Relaxed structures from a DFT study of Ti at the coincidence interface of Rh(111) with N-terminated wurtzite AlN(000-1)

They can include metastable forms and reference structures, such as a clean host or a free molecule. Learned potentials proposed many of the starting structures, and made any amorphous part.

A periodic cell (Al36N36Rh83Ti), relaxed in r2SCAN with the first 30 atoms held:
156
Lattice="8.0621 4.6547 0 -8.0621 4.6547 0 0 0 25.6194" pbc="T T T"
N -0.891 1.541 21.264
N -3.59 3.099 21.264
N 1.785 3.099 21.264
N -6.266 4.657 21.264
N -0.891 4.657 21.264
N 4.484 4.657 21.264
N -3.579 6.196 21.264
N 1.796 6.196 21.264
N -0.902 7.754 21.264
Al -2.676 1.566 21.894
Al 2.699 1.566 21.894
Al -0.02 3.099 21.894
Al 5.354 3.098 21.894
Al -2.676 4.632 21.894
Al 2.699 4.632 21.894
Al 0.011 6.221 21.894
Al 2.667 7.753 21.894
Al 0.012 9.287 21.894
Rh -1.791 3.099 24.238
Rh 3.584 3.099 24.238
Rh 0.897 7.754 24.238
Rh -0.451 0.773 24.287
Rh -4.474 3.101 24.287
Rh 0.9 3.101 24.287
Rh -5.821 5.422 24.287
Rh -3.138 5.429 24.287
Rh -0.447 5.422 24.287
Rh 2.237 5.428 24.287
Rh 4.928 5.422 24.287
Rh -1.787 7.756 24.287
Rh -3.124 2.306 0.844
Rh -0.441 2.341 0.844
Rh 2.251 2.307 0.842
Rh -7.187 4.647 0.844
Rh -1.813 4.647 0.844
Rh 3.563 4.646 0.842
Rh -3.13 6.995 0.842
Rh -0.437 6.961 0.844
Rh 2.246 6.995 0.845
Rh 0.897 4.648 0.856
Rh 6.267 4.648 0.856
Rh -4.48 4.651 0.857
Rh -1.787 1.547 3.031
Rh 0.892 1.546 3.029
Rh -5.826 3.879 3.032
Rh -3.138 3.869 3.031
Rh -0.452 3.878 3.031
Rh 2.237 3.868 3.033
Rh 4.922 3.879 3.033
Rh -4.474 6.202 3.033
Rh -1.79 6.2 3.028
Rh 0.901 6.201 3.032
Rh 3.582 6.205 3.028
Rh -0.451 8.524 3.033
Rh -0.453 0.767 5.239
Rh -4.482 3.102 5.239
Rh -1.794 3.097 5.22
Rh 0.895 3.094 5.226
Rh 3.581 3.097 5.238
Rh -5.826 5.426 5.223
Rh -3.135 5.428 5.225
Rh -0.446 5.423 5.238
Rh 2.239 5.426 5.223
Rh 4.92 5.425 5.225
Rh -1.794 7.751 5.223
Rh 0.893 7.752 5.226
Rh -3.138 2.321 7.415
Rh -0.45 2.322 7.415
Rh 2.236 2.323 7.425
Rh -7.16 4.648 7.422
Rh -4.48 4.646 7.425
Rh -1.795 4.649 7.415
Rh 0.89 4.649 7.425
Rh 3.582 4.649 7.425
Rh 6.27 4.653 7.425
Rh -3.138 6.975 7.424
Rh -0.455 6.984 7.422
Rh 2.233 6.969 7.422
Rh -1.759 1.537 9.61
Rh 0.897 1.553 9.621
Rh -3.164 3.846 9.61
Rh 2.24 3.831 9.628
Rh -5.834 3.914 9.615
Rh -0.462 3.909 9.61
Rh 4.884 3.89 9.628
Rh -4.448 6.225 9.628
Rh -1.803 6.201 9.62
Rh 0.931 6.188 9.615
Rh 3.584 6.193 9.62
Rh -0.482 8.501 9.614
Rh -1.796 3.096 11.708
Rh 0.891 7.752 11.703
Rh -0.391 0.666 11.797
Rh -4.604 3.095 11.798
Rh 0.769 3.086 11.796
Rh -3.068 5.324 11.795
Rh 2.333 5.286 11.763
Rh -0.392 5.529 11.797
Rh 4.975 5.535 11.796
Rh -5.755 5.579 11.764
Rh -1.966 7.735 11.764
Ti 3.578 3.098 12.314
N -0.012 0.018 13.824
N 2.72 1.61 13.79
N -5.349 3.092 13.826
N 0.014 3.095 13.844
N 5.298 3.094 13.79
N 2.724 4.584 13.79
N -2.696 4.662 13.843
N -0.019 6.178 13.825
N 5.364 6.186 13.844
Al -6.261 4.661 14.323
Al 1.796 6.183 14.323
Al -0.915 7.754 14.323
Al -0.904 1.554 14.371
Al -3.573 3.097 14.371
Al 1.743 3.098 14.441
Al -0.903 4.638 14.371
Al 4.502 4.687 14.441
Al -3.563 6.158 14.44
N -6.267 4.655 16.245
N 1.794 6.193 16.245
N -0.905 7.753 16.245
N -0.901 1.553 16.283
N -3.575 3.097 16.283
N 1.796 3.097 16.312
N -0.901 4.641 16.283
N 4.476 4.644 16.311
N -3.587 6.204 16.311
Al -0.001 6.201 16.845
Al 2.686 7.751 16.845
Al 0 9.303 16.845
Al -2.684 1.553 16.883
Al -0.009 3.097 16.883
Al -2.684 4.642 16.884
Al 2.682 4.657 16.889
Al -5.38 6.192 16.888
Al -2.679 7.752 16.888
N -0.002 3.098 18.776
N -2.687 4.648 18.776
N 2.686 4.652 18.777
N -5.376 6.199 18.777
N 0.001 6.204 18.753
N 5.375 6.203 18.776
N -2.685 7.753 18.777
N 2.684 7.753 18.753
N 0.002 9.301 18.753
Al -0.893 1.541 19.363
Al -3.589 3.098 19.363
Al 1.788 3.098 19.367
Al -6.272 4.647 19.362
Al -0.893 4.655 19.363
Al 4.481 4.653 19.367
Al -3.581 6.198 19.367
Al 1.79 6.204 19.362
Al -0.893 7.753 19.362

A periodic cell (Al36N36Rh83Ti), relaxed in r2SCAN with the first 30 atoms held:
156
Lattice="8.0621 4.6547 0 -8.0621 4.6547 0 0 0 25.6194" pbc="T T T"
N -0.891 1.541 21.264
N -3.59 3.099 21.264
N 1.785 3.099 21.264
N -6.266 4.657 21.264
N -0.891 4.657 21.264
N 4.484 4.657 21.264
N -3.579 6.196 21.264
N 1.796 6.196 21.264
N -0.902 7.754 21.264
Al -2.676 1.566 21.894
Al 2.699 1.566 21.894
Al -0.02 3.099 21.894
Al 5.354 3.098 21.894
Al -2.676 4.632 21.894
Al 2.699 4.632 21.894
Al 0.011 6.221 21.894
Al 2.667 7.753 21.894
Al 0.012 9.287 21.894
Rh -1.791 3.099 24.238
Rh 3.584 3.099 24.238
Rh 0.897 7.754 24.238
Rh -0.451 0.773 24.287
Rh -4.474 3.101 24.287
Rh 0.9 3.101 24.287
Rh -5.821 5.422 24.287
Rh -3.138 5.429 24.287
Rh -0.447 5.422 24.287
Rh 2.237 5.428 24.287
Rh 4.928 5.422 24.287
Rh -1.787 7.756 24.287
Rh -3.122 2.308 0.846
Rh -0.44 2.344 0.846
Rh 2.254 2.308 0.847
Rh -7.185 4.649 0.842
Rh -1.809 4.648 0.845
Rh 3.563 4.649 0.844
Rh -3.127 6.997 0.843
Rh -0.434 6.964 0.848
Rh 2.248 6.997 0.844
Rh -4.477 4.651 0.856
Rh 0.895 4.651 0.857
Rh 6.271 4.652 0.855
Rh -1.783 1.551 3.031
Rh 0.899 1.552 3.026
Rh -5.823 3.882 3.033
Rh -3.134 3.871 3.032
Rh -0.448 3.882 3.04
Rh 2.241 3.871 3.032
Rh 4.928 3.883 3.032
Rh -4.468 6.204 3.035
Rh -1.788 6.205 3.025
Rh 0.904 6.205 3.03
Rh 3.584 6.204 3.031
Rh -0.446 8.527 3.033
Rh -0.443 0.765 5.213
Rh -4.471 3.106 5.232
Rh -1.784 3.104 5.237
Rh 0.896 3.103 5.236
Rh 3.582 3.108 5.229
Rh -5.826 5.433 5.233
Rh -3.14 5.438 5.211
Rh -0.446 5.429 5.235
Rh 2.251 5.437 5.216
Rh 4.936 5.434 5.232
Rh -1.789 7.752 5.235
Rh 0.9 7.753 5.232
Rh -3.132 2.336 7.43
Rh -0.443 2.336 7.442
Rh 2.237 2.337 7.43
Rh -7.157 4.655 7.421
Rh -4.473 4.657 7.438
Rh -1.776 4.654 7.433
Rh 0.896 4.654 7.442
Rh 3.594 4.661 7.424
Rh 6.277 4.656 7.439
Rh -3.136 6.977 7.418
Rh -0.448 6.981 7.433
Rh 2.245 6.977 7.422
Rh -1.745 1.56 9.621
Rh 0.898 1.557 9.627
Rh -5.825 3.907 9.613
Rh -3.129 3.856 9.617
Rh 2.212 3.854 9.617
Rh 4.926 3.905 9.615
Rh -4.437 6.205 9.613
Rh -1.769 6.173 9.639
Rh 0.919 6.182 9.633
Rh 3.587 6.207 9.635
Rh -0.459 8.512 9.617
Ti -0.449 3.891 9.684
Rh -1.758 3.123 11.726
Rh 3.594 3.112 11.711
Rh 0.908 7.789 11.719
Rh -0.389 0.697 11.805
Rh -4.594 3.107 11.805
Rh 0.81 3.116 11.799
Rh -3.065 5.338 11.804
Rh 2.302 5.338 11.808
Rh -5.745 5.533 11.81
Rh -0.395 5.594 11.817
Rh 4.987 5.553 11.818
Rh -1.901 7.777 11.809
N -0.014 0.009 13.827
N -0.001 3.095 13.815
N -2.703 4.662 13.831
N 2.669 4.66 13.833
N -5.396 6.183 13.834
N 5.348 6.172 13.845
N -2.673 7.745 13.829
N 2.698 7.747 13.831
N -0.015 6.174 13.87
Al -0.912 1.546 14.372
Al -3.585 3.092 14.374
Al 1.782 3.095 14.374
Al -6.28 4.641 14.374
Al -0.907 4.639 14.381
Al 4.466 4.633 14.378
Al -3.595 6.202 14.372
Al 1.783 6.2 14.382
Al -0.894 7.749 14.377
N -0.905 1.548 16.281
N -3.582 3.095 16.283
N 1.788 3.095 16.281
N -6.28 4.64 16.283
N -0.907 4.637 16.289
N 4.468 4.636 16.287
N -3.592 6.203 16.282
N 1.786 6.203 16.29
N -0.895 7.752 16.286
Al -0.006 3.093 16.872
Al -2.695 4.648 16.87
Al 2.68 4.647 16.871
Al -5.382 6.196 16.866
Al -0.006 6.195 16.866
Al 5.367 6.194 16.866
Al -2.69 7.748 16.87
Al 2.685 7.75 16.87
Al -0.006 9.304 16.869
N -0.003 3.096 18.773
N -2.691 4.648 18.772
N 2.684 4.647 18.773
N -5.378 6.2 18.77
N -0.003 6.2 18.77
N 5.372 6.199 18.77
N -2.69 7.75 18.772
N 2.685 7.752 18.772
N -0.003 9.303 18.771
Al -0.898 1.543 19.359
Al -3.588 3.096 19.359
Al 1.787 3.096 19.36
Al 4.477 4.649 19.358
Al -6.272 4.65 19.359
Al -0.897 4.65 19.358
Al -3.585 6.198 19.359
Al 1.79 6.198 19.358
Al -0.9 7.751 19.358

A periodic cell (Al36N36Rh83Ti), relaxed in r2SCAN with the first 30 atoms held:
156
Lattice="8.0621 4.6547 0 -8.0621 4.6547 0 0 0 25.6194" pbc="T T T"
N -0.891 1.541 21.264
N -3.59 3.099 21.264
N 1.785 3.099 21.264
N -6.266 4.657 21.264
N -0.891 4.657 21.264
N 4.484 4.657 21.264
N -3.579 6.196 21.264
N 1.796 6.196 21.264
N -0.902 7.754 21.264
Al -2.676 1.566 21.894
Al 2.699 1.566 21.894
Al -0.02 3.099 21.894
Al 5.354 3.098 21.894
Al -2.676 4.632 21.894
Al 2.699 4.632 21.894
Al 0.011 6.221 21.894
Al 2.667 7.753 21.894
Al 0.012 9.287 21.894
Rh -1.791 3.099 24.238
Rh 3.584 3.099 24.238
Rh 0.897 7.754 24.238
Rh -0.451 0.773 24.287
Rh -4.474 3.101 24.287
Rh 0.9 3.101 24.287
Rh -5.821 5.422 24.287
Rh -3.138 5.429 24.287
Rh -0.447 5.422 24.287
Rh 2.237 5.428 24.287
Rh 4.928 5.422 24.287
Rh -1.787 7.756 24.287
Rh -3.123 2.306 0.843
Rh -0.441 2.341 0.846
Rh 2.249 2.306 0.845
Rh -7.188 4.648 0.845
Rh -1.813 4.647 0.843
Rh 3.561 4.646 0.843
Rh -3.13 6.996 0.844
Rh -0.436 6.962 0.843
Rh 2.245 6.997 0.843
Rh -4.48 4.649 0.859
Rh 6.268 4.649 0.86
Rh 0.894 4.651 0.859
Rh -1.787 1.547 3.032
Rh 0.894 1.547 3.034
Rh -5.827 3.879 3.032
Rh -3.138 3.868 3.035
Rh -0.452 3.879 3.031
Rh 2.235 3.869 3.032
Rh 4.921 3.878 3.035
Rh -4.475 6.201 3.031
Rh -1.793 6.202 3.028
Rh 0.9 6.203 3.035
Rh 3.582 6.202 3.025
Rh -0.452 8.524 3.031
Rh -0.448 0.773 5.237
Rh -4.489 3.098 5.232
Rh -1.803 3.103 5.213
Rh 0.893 3.095 5.237
Rh 3.589 3.102 5.213
Rh -5.829 5.427 5.237
Rh -3.141 5.429 5.233
Rh -0.453 5.421 5.233
Rh 2.24 5.42 5.231
Rh 4.926 5.431 5.231
Rh 0.892 7.742 5.213
Rh -1.791 7.753 5.234
Rh -3.143 2.33 7.421
Rh -0.445 2.313 7.433
Rh 2.224 2.321 7.433
Rh -4.486 4.65 7.444
Rh 0.894 4.647 7.444
Rh 3.588 4.649 7.421
Rh -7.165 4.66 7.432
Rh -1.792 4.651 7.423
Rh 6.269 4.653 7.444
Rh -3.14 6.974 7.423
Rh -0.454 6.98 7.423
Rh 2.231 6.97 7.421
Rh -1.732 1.542 9.619
Rh -3.155 3.847 9.618
Rh 2.198 3.822 9.619
Rh -5.854 3.932 9.618
Rh -0.457 3.891 9.612
Rh 4.906 3.9 9.618
Rh -4.467 6.197 9.613
Rh -1.797 6.201 9.637
Rh 0.922 6.202 9.618
Rh 3.578 6.201 9.631
Rh -0.464 8.516 9.613
Ti 0.891 1.546 9.738
Rh -1.782 3.086 11.712
Rh 3.557 3.087 11.712
Rh 0.89 7.772 11.712
Rh -0.439 0.674 11.816
Rh -4.593 3.091 11.803
Rh 0.799 3.135 11.816
Rh -3.064 5.316 11.814
Rh 2.295 5.335 11.803
Rh -5.75 5.485 11.817
Rh -0.396 5.547 11.814
Rh 4.97 5.523 11.803
Rh -1.931 7.742 11.814
N 0.005 0.009 13.831
N 2.671 1.542 13.832
N -5.353 3.098 13.833
N 0.011 3.084 13.833
N -2.7 4.668 13.838
N 2.675 4.666 13.831
N -0.012 6.179 13.84
N 5.364 6.181 13.832
N -2.664 7.753 13.841
Al -0.899 1.544 14.382
Al -3.575 3.096 14.374
Al 1.792 3.1 14.382
Al -6.268 4.646 14.382
Al -0.901 4.639 14.373
Al 4.474 4.642 14.374
Al -3.59 6.209 14.373
Al 1.788 6.207 14.374
Al -0.885 7.752 14.374
N -0.899 1.548 16.287
N -3.575 3.096 16.284
N 1.795 3.1 16.287
N -6.27 4.645 16.287
N -0.9 4.641 16.284
N 4.474 4.643 16.284
N -3.588 6.208 16.283
N 1.789 6.208 16.284
N -0.887 7.753 16.284
Al 0 3.097 16.871
Al -2.689 4.652 16.867
Al 2.686 4.653 16.87
Al -5.375 6.201 16.871
Al -0.001 6.198 16.867
Al 5.373 6.197 16.87
Al -2.684 7.753 16.867
Al 2.692 7.752 16.869
Al 0.001 9.304 16.871
N 0 3.098 18.772
N -2.687 4.65 18.771
N 2.688 4.65 18.772
N -5.374 6.202 18.772
N 0.001 6.201 18.77
N 5.375 6.201 18.772
N -2.687 7.753 18.77
N 2.688 7.753 18.772
N 0.001 9.304 18.772
Al -0.894 1.544 19.359
Al -3.584 3.098 19.359
Al 1.79 3.099 19.359
Al -6.268 4.652 19.359
Al -0.895 4.652 19.359
Al 4.481 4.651 19.359
Al -3.581 6.2 19.358
Al 1.793 6.2 19.359
Al -0.897 7.753 19.358

A periodic cell (Al36N36Rh83Ti), relaxed in r2SCAN with the first 30 atoms held:
156
Lattice="8.0621 4.6547 0 -8.0621 4.6547 0 0 0 25.6194" pbc="T T T"
N -0.891 1.541 21.264
N -3.59 3.099 21.264
N 1.785 3.099 21.264
N -6.266 4.657 21.264
N -0.891 4.657 21.264
N 4.484 4.657 21.264
N -3.579 6.196 21.264
N 1.796 6.196 21.264
N -0.902 7.754 21.264
Al -2.676 1.566 21.894
Al 2.699 1.566 21.894
Al -0.02 3.099 21.894
Al 5.354 3.098 21.894
Al -2.676 4.632 21.894
Al 2.699 4.632 21.894
Al 0.011 6.221 21.894
Al 2.667 7.753 21.894
Al 0.012 9.287 21.894
Rh -1.791 3.099 24.238
Rh 3.584 3.099 24.238
Rh 0.897 7.754 24.238
Rh -0.451 0.773 24.287
Rh -4.474 3.101 24.287
Rh 0.9 3.101 24.287
Rh -5.821 5.422 24.287
Rh -3.138 5.429 24.287
Rh -0.447 5.422 24.287
Rh 2.237 5.428 24.287
Rh 4.928 5.422 24.287
Rh -1.787 7.756 24.287
Rh -3.125 2.306 0.842
Rh -0.444 2.341 0.842
Rh 2.248 2.307 0.842
Rh -7.189 4.648 0.842
Rh -1.813 4.646 0.842
Rh 3.559 4.646 0.843
Rh -3.132 6.996 0.843
Rh -0.438 6.961 0.843
Rh 2.243 6.996 0.843
Rh 0.892 4.649 0.854
Rh 6.267 4.65 0.855
Rh -4.482 4.65 0.856
Rh -1.792 1.547 3.031
Rh 0.89 1.548 3.025
Rh -5.832 3.879 3.028
Rh -3.143 3.868 3.027
Rh -0.456 3.879 3.031
Rh 2.232 3.869 3.031
Rh 4.918 3.88 3.029
Rh -4.475 6.2 3.034
Rh -1.798 6.203 3.022
Rh 0.896 6.204 3.032
Rh 3.577 6.202 3.024
Rh -0.455 8.524 3.029
Rh -0.456 0.773 5.225
Rh -4.489 3.097 5.224
Rh -1.799 3.097 5.223
Rh 0.885 3.097 5.233
Rh 3.573 3.1 5.221
Rh -5.833 5.427 5.221
Rh -3.145 5.427 5.223
Rh -0.456 5.427 5.222
Rh 2.232 5.426 5.224
Rh 4.915 5.426 5.23
Rh -1.801 7.752 5.224
Rh 0.886 7.753 5.227
Rh -3.146 2.332 7.418
Rh -0.459 2.322 7.428
Rh 2.222 2.326 7.415
Rh -7.173 4.639 7.394
Rh 6.264 4.649 7.43
Rh -4.494 4.65 7.433
Rh -1.812 4.658 7.388
Rh 0.883 4.651 7.431
Rh 3.586 4.655 7.405
Rh -3.15 6.975 7.417
Rh -0.466 6.973 7.421
Rh 2.229 6.969 7.419
Rh -1.77 1.538 9.611
Rh 0.887 1.563 9.638
Rh 2.21 3.848 9.598
Rh -5.851 3.909 9.615
Rh -3.161 3.856 9.604
Rh -0.443 3.883 9.637
Rh 4.907 3.906 9.612
Rh -4.459 6.198 9.611
Rh -1.803 6.191 9.63
Rh 0.92 6.2 9.613
Rh 3.575 6.201 9.629
Rh -0.474 8.501 9.602
Rh -1.808 3.081 11.699
Rh 3.562 3.094 11.697
Rh 0.872 7.763 11.707
Rh -0.407 0.685 11.796
Rh -4.625 3.092 11.817
Rh -3.097 5.319 11.806
Rh 2.267 5.302 11.791
Rh -0.386 5.534 11.794
Rh 4.954 5.522 11.811
Rh -5.782 5.551 11.789
Rh -1.928 7.75 11.825
Ti 0.66 3.107 11.905
N -0.004 0.013 13.825
N 2.67 1.548 13.836
N -5.349 3.095 13.841
N 0.066 3.095 13.839
N 2.669 4.648 13.837
N -2.686 4.662 13.831
N -0.007 6.182 13.833
N 5.372 6.189 13.834
N -2.661 7.751 13.841
Al -0.891 1.55 14.378
Al -3.572 3.099 14.376
Al -6.268 4.646 14.368
Al -0.889 4.643 14.377
Al 4.479 4.644 14.368
Al -3.582 6.204 14.367
Al 1.791 6.203 14.371
Al -0.883 7.753 14.373
Al 1.833 3.096 14.468
N -0.894 1.551 16.284
N -3.571 3.098 16.285
N 1.804 3.098 16.333
N -6.269 4.645 16.281
N -0.894 4.643 16.285
N 4.477 4.644 16.281
N -3.585 6.206 16.28
N 1.793 6.205 16.284
N -0.884 7.753 16.283
Al -0.003 3.097 16.884
Al -2.684 4.652 16.869
Al 2.695 4.661 16.886
Al -5.366 6.188 16.886
Al 0.003 6.2 16.869
Al 5.377 6.198 16.868
Al -2.681 7.752 16.865
Al 2.694 7.753 16.866
Al 0.004 9.305 16.87
N 0 3.098 18.779
N -2.684 4.65 18.77
N 2.692 4.653 18.78
N -5.37 6.198 18.78
N 0.003 6.202 18.771
N 5.378 6.201 18.77
N -2.685 7.753 18.769
N 2.69 7.753 18.769
N 0.003 9.305 18.771
Al -0.893 1.544 19.362
Al -3.583 3.098 19.359
Al 1.792 3.098 19.361
Al -6.267 4.649 19.363
Al -0.893 4.653 19.362
Al 4.485 4.652 19.362
Al -3.577 6.2 19.362
Al 1.794 6.202 19.362
Al -0.895 7.753 19.359

A slab (Al36N36Rh84Ti, net moment 5 μB), relaxed in r2SCAN with the first 30 atoms held:
157
Lattice="8.0621 4.6547 0 -8.0621 4.6547 0 0 0 36.51" pbc="T T F"
N -0.891 1.541 13.892
N -3.589 3.099 13.892
N 1.785 3.099 13.892
N -6.266 4.657 13.892
N -0.891 4.657 13.892
N 4.484 4.657 13.892
N -3.578 6.196 13.892
N 1.796 6.196 13.892
N -0.902 7.754 13.892
Al -2.676 1.566 14.522
Al 2.699 1.566 14.522
Al -0.02 3.099 14.522
Al 5.354 3.098 14.522
Al -2.675 4.632 14.522
Al 2.699 4.632 14.522
Al 0.012 6.221 14.522
Al 2.667 7.753 14.522
Al 0.012 9.287 14.522
Rh -0.451 0.773 16.915
Rh -4.474 3.101 16.915
Rh -1.79 3.099 16.866
Rh 0.9 3.101 16.915
Rh 3.584 3.099 16.866
Rh -5.821 5.422 16.915
Rh -3.138 5.429 16.915
Rh -0.447 5.422 16.915
Rh 2.237 5.428 16.915
Rh 4.928 5.422 16.915
Rh -1.787 7.756 16.915
Rh 0.897 7.754 16.866
Ti 3.583 3.097 5.461
N 2.774 1.697 6.366
N 5.218 3.106 6.373
N 2.773 4.518 6.373
N -0.006 0.007 6.525
N -5.361 3.098 6.53
N -0.002 3.103 6.543
N -2.682 4.65 6.542
N -2.675 1.566 6.597
N -0.006 6.19 6.622
Al -0.881 1.566 6.934
Al -3.571 3.12 6.936
Al -6.288 4.621 6.907
Al 1.848 6.215 6.938
Al -0.91 7.81 6.937
Al -0.937 4.577 6.979
Al 1.65 3.098 7.137
Al 4.548 4.767 7.145
Al -3.511 6.079 7.137
N -6.25 4.683 8.878
N 1.798 6.168 8.881
N -0.927 7.741 8.88
N -0.895 1.548 8.952
N -3.582 3.099 8.953
N 1.809 3.099 8.986
N 4.473 4.639 8.99
N -0.89 4.66 8.953
N -3.59 6.216 8.986
Al -5.372 3.105 9.423
Al -8.057 4.655 9.422
Al -2.672 1.571 9.49
Al -0.019 3.097 9.488
Al -2.678 4.632 9.488
Al 2.683 4.654 9.541
Al -5.379 6.192 9.536
Al -0.001 6.199 9.468
Al -2.681 7.75 9.54
N 0 3.1 11.414
N -2.685 4.651 11.415
N 2.687 4.653 11.432
N -5.375 6.2 11.431
N 0.006 6.211 11.395
N 5.376 6.203 11.417
N -2.683 7.754 11.432
N 2.677 7.752 11.378
N 0.005 9.295 11.377
Al -0.89 1.538 11.958
Al -3.592 3.099 11.958
Al 1.783 3.098 11.983
Al -6.275 4.642 11.967
Al -0.892 4.656 11.966
Al 4.485 4.659 11.983
Al -3.578 6.194 11.983
Al 1.791 6.211 11.975
Al -0.886 7.757 11.975
Rh -3.124 2.306 19.093
Rh -0.442 2.341 19.093
Rh 2.251 2.306 19.093
Rh -7.188 4.647 19.093
Rh -4.48 4.649 19.105
Rh -1.813 4.647 19.093
Rh 0.895 4.649 19.105
Rh 3.562 4.647 19.093
Rh 6.269 4.649 19.105
Rh -3.129 6.996 19.093
Rh -0.437 6.96 19.092
Rh 2.246 6.996 19.093
Rh -1.786 1.546 21.281
Rh 0.893 1.546 21.276
Rh -5.829 3.879 21.281
Rh -3.14 3.865 21.281
Rh -0.454 3.879 21.281
Rh 2.234 3.866 21.281
Rh 4.92 3.879 21.281
Rh -4.473 6.2 21.28
Rh -1.794 6.201 21.276
Rh 0.902 6.2 21.28
Rh 3.581 6.201 21.276
Rh -0.453 8.52 21.28
Rh -0.45 0.77 23.477
Rh -4.481 3.096 23.478
Rh -1.794 3.096 23.478
Rh 0.894 3.097 23.478
Rh 3.581 3.097 23.478
Rh -5.826 5.424 23.477
Rh -3.138 5.425 23.477
Rh -0.451 5.424 23.477
Rh 2.237 5.425 23.478
Rh 4.923 5.424 23.477
Rh -1.793 7.751 23.478
Rh 0.894 7.751 23.478
Rh -3.138 2.321 25.683
Rh -0.45 2.321 25.682
Rh 2.237 2.322 25.682
Rh -7.168 4.649 25.683
Rh -4.481 4.649 25.683
Rh -1.793 4.649 25.683
Rh 0.894 4.649 25.683
Rh 3.582 4.649 25.683
Rh 6.268 4.649 25.683
Rh -3.137 6.975 25.682
Rh -0.45 6.976 25.683
Rh 2.237 6.975 25.682
Rh -1.794 1.545 27.862
Rh 0.894 1.545 27.862
Rh -5.825 3.872 27.862
Rh -3.137 3.873 27.862
Rh -0.45 3.872 27.862
Rh 2.238 3.873 27.862
Rh 4.925 3.872 27.862
Rh -4.482 6.2 27.862
Rh -1.794 6.2 27.862
Rh 0.893 6.2 27.862
Rh 3.581 6.2 27.862
Rh -0.45 8.528 27.862
Rh -0.453 0.768 30.015
Rh -4.484 3.095 30.015
Rh -1.796 3.095 30.015
Rh 0.891 3.095 30.015
Rh 3.578 3.095 30.015
Rh -5.828 5.423 30.014
Rh -3.14 5.423 30.015
Rh -0.453 5.423 30.015
Rh 2.235 5.423 30.015
Rh 4.922 5.423 30.015
Rh -1.797 7.75 30.015
Rh 0.891 7.75 30.015
